DFT results

KIBr (Cm) by GGA-PBEsol => mean distance from the K site to its 8 nearest neighbours 3.519 Å